DFT results

GAM predicts that substitutional Ge on the Sb site (4-fold site) in Ca2IrNi4Sb3 [C222, #21] (1 in 9) (remark: doubtful: it relaxed to a cell whose proportions differ from the given one's by over 8%) has a DOS within ~0.4 eV of EF of 0.839 states/eV per atom.
mBEEF predicts that Ta2Pd4Ag3 [C2/m, #12] has a DOS within ~0.4 eV of EF of 0.353 states/eV per atom.
DFT (r2SCAN) gives TiTaNi2AlSi3 [Pmm2, #25] a DOS within ~0.4 eV of EF of 0.551 states/eV per atom, a Voigt–Reuss–Hill shear modulus of 89.35 GPa, a modulus of elasticity (Hill average) of 228.2 GPa, a Poisson's ratio νH in the Hill approximation of 0.277, a longitudinal wave speed cL in a polycrystal of 6.404 km/s and a polycrystalline transverse sound velocity of 3.557 km/s.
DFT (PBEsol) gives Ba5Al5Si [P-6m2] a DOS within ~0.4 eV of EF of 0.526 states/eV per atom.
DFT (PBEsol) gives PdCu3Ga3 [P63/m, #176] a DOS within ~0.4 eV of EF of 0.275 states/eV per atom.
MS0 predicts that hexagonal NbB2 has a DOS within ~0.4 eV of EF of 0.320 states/eV per atom.
r2SCAN+D3(BJ) gives substitutional P on the S site (site 3 of 3) in ordered SnS0.75Se0.75Te0.5 [Pm, #6] (1 in 6) a DOS within ~0.4 eV of EF of 0.194 states/eV per atom.
DFT (PBEsol) gives a neutral vacancy on the N sublattice (site 1 of 5) in Ta3W2N5 [Amm2, #38] (50-atom cell) a DOS within ~0.4 eV of EF of 0.302 states/eV per atom.